Calculated properties

[DFT (r2SCAN)] B2 VRu (Pm-3m, No. 221): mean on site force constant (V) = 134 N/m, mean on site force constant (Ru) = 130 N/m